DFT results

In8As6Te3 [Cm]; r²SCAN+rVV10; E<sub>form</sub>: -0.4 eV/atom
trigonal Ag5 F2 Pd1 Pt4 [P-3m1]; r²SCAN; E<sub>form</sub>: -0.4 eV/atom
orthorhombic B16 Ga7 Mo16 [Pmm2]; revTPSS; E<sub>form</sub>: -0.5 eV/atom
orthorhombic ordered SnTe<sub>0.25</sub>Se<sub>0.75</sub> [Cmc2<sub>1</sub>]; r²SCAN+rVV10; E<sub>form</sub>: -0.4 eV/atom
GeTe [P63mc]; r²SCAN+rVV10; E<sub>form</sub>: 0.1 eV/atom; vs observed: GeTe (R3m): formation enthalpy = -33.5 kJ/mol, or -0.174 eV/atom
tetragonal Be1 N4 Si1 Sn1 Zn1 [I-4]; r²SCAN; E<sub>form</sub>: -0.7 eV/atom
tetragonal Co1 Mn1 N2 [I-42d]; r²SCAN; E<sub>form</sub>: -0.2 eV/atom
cubic Cu3 Se4 V1 [P-43m]; r²SCANh; E<sub>form</sub>: -0.6 eV/atom
Cu3AsSeS3 [Cm]; r²SCAN; E<sub>form</sub>: -0.3 eV/atom
orthorhombic Fe2 Ni6 P1 [Cmmm]; LDA; E<sub>form</sub>: -0.2 eV/atom
orthorhombic Ge7 O32 U1 V8 [Fmm2]; r²SCAN+U; E<sub>form</sub>: -2.3 eV/atom
triclinic O8 Sb1 Zr3 [P1]; r²SCAN; E<sub>form</sub>: -3.1 eV/atom
hexagonal In1 Mo3 O6 [P6<sub>3</sub>22]; r²SCAN; E<sub>form</sub>: -1.8 eV/atom
Sr3AlHfTaO9 [P3c1]; r²SCAN; E<sub>form</sub>: -3.4 eV/atom
rhombohedral In3 Mn3 O12 Sb1 Ti1 [R3]; r²SCAN+U; E<sub>form</sub>: -2.1 eV/atom
orthorhombic As2 Sc5 [Cmcm]; GGA-PBEsol; E<sub>form</sub>: -0.9 eV/atom
W18C19 [P-6]; r²SCAN; E<sub>form</sub>: 0.0 eV/atom
orthorhombic Ba2 H2 Pt1 [Pnma], non-spin-polarized; r²SCAN; E<sub>form</sub>: -0.6 eV/atom
trigonal As1 Ni9 Si2 [P-3m1]; r²SCAN; E<sub>form</sub>: -0.3 eV/atom
orthorhombic Au2 Cr3 Si6 [Immm]; r²SCAN; E<sub>form</sub>: -0.2 eV/atom
monoclinic Al4 Fr1 Li1 Sb2 Te4 [C2]; r²SCAN+D4; E<sub>form</sub>: -0.7 eV/atom
rhombohedral ordered BTe<sub>0.5</sub>Se<sub>0.5</sub> [R3m]; r²SCAN; E<sub>form</sub>: 0.0 eV/atom
CdScHf2N2 [P63/mmc]; r²SCAN; E<sub>form</sub>: -1.4 eV/atom
orthorhombic Ge1 O8 W2 [P2<sub>1</sub>2<sub>1</sub>2<sub>1</sub>]; HSE; E<sub>form</sub>: -2.0 eV/atom